DFT results

Calculations on tetragonal CuAgBr2 (No. 115) with LDA (remark: doubtful: the cell and its end members may not have kept one structure) yield an energy of mixing from CuBr and AgBr in the F-43m structure of 5.773 meV/atom.